Calculated properties

Calculations on an O atom (bonded to 2 In and 2 Zn; 3.35 Å from the defect) at an O vacancy (charge 0; the missing O was bonded to 2 In and 2 Zn; nearest metals In at 1.6 Å, Zn at 1.9 Å, In at 2.2 Å, Zn at 2.7 Å and In at 3.8 Å) in amorphous InZnO_x (In/Zn = 5/1) with HSE06 on r²SCAN geometries (remark: such values missed their lab check; a learned potential made the glass; it may ionize in a larger cell) yield a ¹⁷O C_Q of 2.17 MHz.
With PBEsol ΔSCF on r²SCAN+rVV10 geometries, we obtain for a C atom (bonded to H and 2 C; one of 2 alike) of intact adsorbed CoCp(CO)2 on bare (111)-oriented aluminum surface (surface coverage 0.91 nm⁻²) (remark: not checked against measurements; partly dissociated, with a bond stretched by over 18%) a core-level C 1s binding-energy shift (relative to C bonded to H, 2 C and Co in gaseous CoCp(CO)2, after adding the adsorbate-free surface's work function) of -3.02 eV.
With HISS, we obtain for C on the O site neighboring Sn on the Hf site in baddeleyite-type HfO₂ (O site type: 3 × Hf at mean 2.08 Å, spin polarization 1 μB at q = +3 and 0 μB at q = +2) (remark: it has rearranged away from the named sites; one charge is never the lowest (negative U); the host also self-traps holes; such barriers missed their lab check, and real ones can be far lower) a classical hole capture barrier at charge +2 from the configuration coordinate diagram of 0.53 eV and a hole capture barrier from Marcus theory (initial charge state +2) of 0.26 eV.
Calculations on the band of the bend of OH bonded to Si (mixed with the Si-O stretch of OH bonded to Si; motion of the slab's own bonds; 4 modes per cell) at the reacting site after the step O-H* + SiMe3Cl → O-SiMe2Cl* + CH4 on α-cristobalite SiO₂(101) with a single-silanol density of 4.9 nm⁻² (in-plane cell area of 1.6 nm²) with r²SCAN+rVV10 (remark: such values missed their lab check in r2SCAN+rVV10; the product may have lower forms) yield a lower end of the band's harmonic frequency range of 859 1/cm, a highest harmonic normal-mode frequency within the band of 904 1/cm, a vibrational wavenumber (harmonic, probing field normal to the surface) of 901 1/cm and a harmonic wavenumber for an electric field parallel to the surface of 880 1/cm.
With LAK on r²SCAN geometries, we obtain for a Zn atom (bonded to 4 O; 3.00 Å from the defect) at an O vacancy holding two H (charge 0; as two H on metals; the missing O was bonded to 4 Zn; nearest metals Zn at 2.0 Å, Zn at 2.1 Å, Zn at 2.4 Å, Zn at 2.8 Å and Zn at 2.9 Å) in amorphous Ga-Zn oxide (Ga:Zn = 1:5) (remark: such values missed their lab check; a learned potential made the glass; includes a lasting rearrangement of the glass; the sign means little, as η is near 1) a C_Q(⁶⁷Zn) of 12.6 MHz.
With r²SCAN on HSE06 geometries, we obtain for Fe on the Mg site in rock-salt MgO (charge +1, spin 5/2, about Oh symmetry, nucleus: Fe with 6 O at 2.05 Å, part of the defect and with the most spin) (remark: transition-metal guests' couplings missed their lab check; the orbital term is left out, and may be large) an isotropic ⁵⁷Fe hyperfine coupling constant A_iso of -16.6 MHz and an anisotropic ⁵⁷Fe hyperfine coupling constant b (A∥ = a + 2b) of 0.00 MHz.
Calculations on Ce on the Mg site in MgAl₂O₄ spinel with DD-RSH-CAM (remark: not checked against measurements) yield a no-phonon line energy for electron trapping by the defect in charge state +2 of 5.26 eV, a lattice relaxation energy for electron capture by the +2 charge state of 1.29 eV, a mean phonon energy ħω for electron capture at q = +2 of 98 meV, a HR factor S, lower limit (e⁻ capture, charge state +2) of 13.2, a classical barrier for nonradiative electron capture in the +2 charge state of 3.05 eV and a photoluminescence peak energy for radiative recombination of a conduction-band electron with the defect in charge state +2 of 3.97 eV.
Calculations on an ordered monolayer of the phosphonic acid C6H2F5O3P (R-PO(OH)2 → RPO3H* + ½ H2, R = pentafluorophenyl) on bare Au(111) (3.92 molecules per nm², 2 per cell) with optB88-vdW on rev-vdW-DF2 geometries (remark: not checked against measurements; without the herringbone reconstruction) yield a grafting energy per molecule from the vapour onto the ungrafted surface (favourable when negative) of -1.09 eV.
With HSE, we obtain for Hf on the Al site neighboring an O self-interstitial in alpha-Al₂O₃ (charge +2, spin 1/2, about C1 symmetry, nucleus: O with 3 Al at 1.86 to 2.01 Å and 1 Hf at 1.99 Å, 2.37 Å from the atom with the most spin) a ¹⁷O isotropic hyperfine coupling constant of -3.32 MHz, a uniaxial hyperfine constant b of the oxygen-17 nucleus (A∥ = a + 2b) of -5.31 MHz, an e²qQ/h for ¹⁷O of 2.40 MHz, a nuclear quadrupole coupling asymmetry η of 0.88, a site spin magnetisation (Voronoi-cell integration) of 0.026 electrons and an atomic s spin population ρs (PAW sphere) of 0.001 electrons.
With PBEsol on rescaled r²SCAN geometries, we obtain for a suspended (001)-oriented film, 0.71 nm in thickness, of Si2 Ti1 [Cmcm, No. 63] (4-layer slab at 300 K, current in the [11̄0] direction) (remark: not checked against measurements) a width-normalized ballistic conductance at ΔEF = -0.2 eV of 5.01 G₀/nm, a width-normalized ballistic conductance at ΔEF = -0.1 eV of 5.37 G₀/nm, a width-normalized ballistic conductance at ΔEF = +0.1 eV of 4.18 G₀/nm and a width-normalized ballistic conductance at ΔEF = +0.2 eV of 3.08 G₀/nm.
With HSE06 on r²SCAN geometries, we obtain for α-Ga₂O₃ (R-3c) doped with Ce on 3.12% of the Ga sites (1.3×10²¹ cm⁻³) (neutral dopants arranged periodically, fixed undoped r2SCAN cell, without spin-orbit interaction) (remark: not checked against measurements) an impurity potential seen by electrons 1.31 eV from EC at a crystal momentum transfer of 0.70 Å⁻¹ (rms matrix element × V_cell) of 59 eV Å³.
With rev-vdW-DF2, we obtain for subsurface interstitial H under the Mo(100) surface (the most weakly bound atom of an adsorbed layer of 10.1 H atoms/nm² (8 per cell), with the others left on the surface, most stable site up to 2.15 Å deep) (remark: this method missed its lab check on pure metals) an energy relative to the adsorbed state H* of 0.98 eV.
With BEEF-vdW on rescaled rev-vdW-DF2 geometries, we obtain for outward diffusion of C at the ferromagnetic Co(0001) surface (carbon at 2.1 atoms/nm², resurfacing from the most favorable site at most 2.15 Å deep to the most favorable surface site) (remark: the same calculation in rev-vdW-DF2 missed its lab check) an effective barrier for the overall process, ZPE not included of 1.00 eV.
Calculations on threefold-coordinated Si (three Si neighbours) with added SH, close to the interface of Al₂O₃ on Si(001) (d = 0.9 Å into Si, interface 1: upper Si(001)/Al₂O₃) with HISS (remark: one site in one model; the site was built around H, so may be tight; a lower structure may be missing; the passivant also bonds to other atoms; not checked against measurements) yield a passivation reaction energy (negative if exothermic) exchanging atoms with orthorhombic S8 and H2 molecules (Fermi level at mid-gap of Si) of -0.47 eV and a ΔE_pass (from H₂S, 1/2 H₂ released, EF at Si midgap, negative if exothermic) of 0.03 eV.
Calculations on the aqueous cleavage of the Si-O bond of Si((CH2)3NH2)(OH)2-OSiH3 (a cluster model of a low-k film or a silane's monolayer) by acid hydrolysis with H3O⁺ (explicit solvation by 3 further H2O, 1 mol dm⁻³ etchant, by an associative mechanism) with B3LYP-D4/C-PCM (remark: this method missed its lab check) yield a Gibbs free energy increase at 25 °C between the two points that define the ωB97M-V barrier of 108.0 kJ mol⁻¹.
Calculations on a Zn atom (neighbours O at 1.85, 1.93, 1.95 and 2.00 Å; nearest metal Zn at 2.82 Å; 5.89 Å from the defect) at an O vacancy holding one H (charge 0; as H on metal; the missing O was bonded to 1 Ga and 3 Zn; nearest metals Zn at 1.5 Å, Ga at 2.0 Å, Zn at 2.5 Å, Ga at 3.1 Å and Zn at 3.1 Å) in amorphous indium gallium zinc oxide with an atomic ratio of In:Ga:Zn = 1:3:6 with HSE06 on r²SCAN geometries (remark: not checked against measurements; a learned potential made the glass; the isotropic part lacks core polarization; this form is never the stable one in HSE06) yield an isotropic value of the ⁶⁷Zn hyperfine A tensor of 9.7 MHz, a smallest-magnitude principal value of the ⁶⁷Zn hyperfine tensor of 8.9 MHz, a ⁶⁷Zn hyperfine principal value (intermediate in magnitude) of 9.1 MHz and a largest-magnitude principal value of the ⁶⁷Zn hyperfine tensor of 11.2 MHz.
With PBEsol on r²SCAN geometries, we obtain for Cd migration by the vacancy mechanism in IrAl [Pm-3m] (on Ir's site, paired with a vacancy of Ir) (remark: not checked against measurements; an upper bound; activation energies built on it missed their lab check) a migration energy for three-dimensional diffusion of 4.64 eV and an E_saddle,max (solute hops) − E_min (solute–vacancy pair) of 1.24 eV.
Calculations on an ordered monolayer of the sulfonic acid C4H10O3S (R-SO3H → RSO3* + H*, R = butyl, H* on a surface anion) on bare (1̄11)-oriented monoclinic ZrO₂ surface with optB88-vdW on rev-vdW-DF2 geometries (remark: not checked against measurements; a small difference, which magnifies errors) yield a ΔE_rxn per additional molecule for a coverage change from 2.25 to 4.51 nm⁻² (exothermic if negative) of -2.0 eV.
With r²SCAN, we obtain for Cl substituting for Si at the coincidence interface of B20 CoSi(001) with TiN(001) (substituting for Si 1.1 Å from the interface plane, one solute atom per 0.77 nm², matched at 4:9 surface cells, rotated by 0°, TiN strained by -2.4% and -2.4%) (remark: not checked against measurements; an idealized interface, with no sites tried inside the TiN; r2SCAN probably overstates its magnetism; the host has moments that may be an artifact; the interface was relaxed in a higher electronic state) a solute binding energy relative to a substitutional site in bulk CoSi, negative if bound of -2.72 eV.
With rev-vdW-DF2, we obtain for an ordered monolayer of the alkyne C12H5F17 (R-C≡CH → RCC* + ½ H2, R = 1H,1H,2H,2H-perfluorodecyl) on bare (111)-oriented nickel surface (Γ = 2.4 molecules nm⁻², 1/cell) (remark: this kind of calculation missed its lab check) a z_max(molecules) − z_max(uncoated surface), excluding H atoms of 10.7 angstrom.
With LAK on r²SCAN geometries, we obtain for a Ga atom (bonded to 4 O; 3.81 Å from the defect) at interstitial H (charge -1; as H on metal; nearest metals Zn at 1.7 Å, Zn at 1.8 Å, Ga at 3.1 Å, Zn at 3.1 Å and Ga at 3.2 Å) in amorphous indium gallium zinc oxide with an atomic ratio of In:Ga:Zn = 3:2:1 (remark: such values missed their lab check; a learned potential made the glass; usually not the lowest form at this charge; the sign means little, as η is near 1) a ⁷¹Ga NMR quadrupolar coupling parameter C_Q of -10.8 MHz.
Calculations on an In atom (bonded to 5 O and 1 H; to 6 O without the defect; 2.33 Å from the defect) at an O vacancy holding one H (charge +1; as H on metal; the missing O was bonded to 4 In; nearest metals In at 2.1 Å, In at 2.3 Å, In at 2.3 Å, In at 2.5 Å and In at 3.1 Å) in amorphous indium gallium zinc oxide with an atomic ratio of In:Ga:Zn = 3:1:1 with HSE06 on r²SCAN geometries (remark: such values missed their lab check, which had only other elements; a learned potential made the glass) yield a QCC C_Q for In-115 of -248 MHz.
With rev-vdW-DF2, we obtain for the band of the torsion of OH bonded to Ga (one mode per cell) at the reacting site before the step O-ZrCl3* + H2O → O-ZrCl2(OH)* + HCl (earlier: ZrCl4 binds at O-H and loses Cl as HCl) on amorphous InGaZnO₄ surface carrying 6.9 × 10¹⁴ OH/cm² (in-plane cell area of 1.2 nm²) (remark: such values missed their lab check in r2SCAN+rVV10; one small patch, and a learned potential made the glass; other bonds also changed, which the equation doesn't show) a harmonic frequency ω of 558 1/cm.
With TASK on r²SCAN geometries, we obtain for diamond:B (Fd-3m host, 0.781% B occupancy of the C sites, 1.4×10²¹ dopants per cm³) (neutral dopants arranged periodically, fixed undoped r2SCAN cell, without spin-orbit interaction) (remark: not checked against measurements) an E_VBM − EF of 0.368 eV and a distance of the Fermi level below the bottom of the conduction band of 4.570 eV.
With r²SCAN+rVV10, we obtain for the band of the twist of CH2 bonded to two C (mixed with the wag of CH2 bonded to C and Ir; the higher in wavenumber of 2 such; one mode per cell) at the reacting site after the step Ru(EtCp)2 → C14H17Ru* + H* (Ru(EtCp)2 dissociates at a C-H bond of an ethyl's CH3) on Ir(111) with no preadsorbed species (in-plane cell area of 1.0 nm²) (remark: the product may have lower forms) a fraction of the band's vibrational character from the assigned motion of 23 %.
Calculations on the elementary step SiH₃Cl* → SiH₃* + Cl* on CoSi(100) (Co/Si termination) precovered with 1.9 ethylcyclopentadienyl (EtCp) per nm² (in-plane cell area 1.56 nm²) with harmonic transition-state theory on rev-vdW-DF2 (remark: this method missed its lab check on clean surfaces' barriers) yield a log10(k_rev/s⁻¹) at 300 °C, per site at unit coverages of 7.5 and a log10 of the reactive sticking coefficient at 300 °C, neglecting site blocking by the layer of 0.0.
With TASK, we obtain for O_i near the a-Al₂O₃/a-SiO₂ interface (at a depth of 2.0 Å in amorphous Al₂O₃ from interface 1, bonded to 1 Al + 1 O for q = +1 and to 3 Al for q = -2) (remark: one site in one model; includes a wider rearrangement of the stack; not converged with the cell's size; its depth differs with its charge; the same calculation in HSE06 missed its lab check) a U_eff = E(q+1) + E(q−1) − 2E(q) at q = 0 of 0.63 eV and a U_eff = E(q+1) + E(q−1) − 2E(q) at q = -1 of 0.30 eV.
With r²SCAN, we obtain for an O atom (bonded to 1 In, 1 Ga and 2 Zn; to 1 In, 1 Ga and 1 Zn without the defect; 3.82 Å from the defect) at interstitial H (charge -1; as a hydroxyl; nearest metals Ga at 2.4 Å, In at 2.7 Å, Ga at 3.0 Å, Ga at 3.3 Å and Ga at 3.4 Å) in amorphous indium gallium zinc oxide with an atomic ratio of In:Ga:Zn = 1:4:1 (remark: such values missed their lab check; a learned potential made the glass; metals trap two of the electrons, and in HSE06 such forms are almost never as stable as charge +1; includes a lasting rearrangement of the glass; the sign means little, as η is near 1) a ¹⁷O C_Q of -1.56 MHz and an asymmetry parameter of the nuclear quadrupole interaction of 0.94.
Calculations on the reaction [RuO(OH)₄] + C₆H₈O₇ ⇌ [RuO₂(C₆H₆O₇)(H₂O)] + 2 H₂O in aqueous solution (ligand, in any protonation state: citrate) with ωB97M-V/C-PCM//B3LYP-D4 with no outer waters (remark: not checked against measurements, and ωB97M-V/SMD's mean absolute error on binding constants is 9.3 log units) yield a logarithmic equilibrium constant log K at 25 °C of -1.1.
With collision-limit rate theory on PBE0-D3(BJ)//ωB97X-D3(BJ), we obtain for the gas-phase reaction MoH(O)₂Br + H₂ → MoH₂(O)₂ + HBr (remark: the same calculation in ωB97M-V missed its lab check on rates; no saddle was found, and the real rate may be far lower) an upper limit to log₁₀ k at 100 °C (high-pressure limit, k in cm³ molecule⁻¹ s⁻¹) of -28.7, an upper limit to log₁₀ k at 200 °C (high-pressure limit, k in cm³ molecule⁻¹ s⁻¹) of -24.5, an upper limit to log₁₀ k at 300 °C (high-pressure limit, k in cm³ molecule⁻¹ s⁻¹) of -21.7 and an upper limit to log₁₀ k at 400 °C (high-pressure limit, k in cm³ molecule⁻¹ s⁻¹) of -19.8.
With r²SCAN+rVV10//rev-vdW-DF2, we obtain for the reaction CH3CH(CH3)CH3* → CH3C(CH3)CH3* + H* on Al/Ru-terminated RuAl(110) (remark: not checked against measurements; the slab's lower magnetic state isn't used) a reaction energy E_rxn, non-interacting separate adsorbates of 0.00 eV.
Calculations on an O atom (bonded to 1 Ga and 2 Zn; 2.78 Å from the defect) at an O vacancy (charge 0; the missing O was bonded to 1 Ga and 3 Zn; nearest metals Zn at 1.4 Å, Ga at 1.7 Å, Zn at 1.9 Å, Zn at 2.4 Å and Zn at 3.4 Å) in amorphous GaZnO_x (Ga/Zn = 1/2) with r²SCAN (remark: not checked against measurements; a learned potential made the glass; with the core hole its sign may differ) yield an initial-state ΔBE(O 1s) vs. the O mean in the defect-free film of -0.27 eV and an initial-state ΔBE(O 1s) vs. the same atom without the defect of -0.15 eV.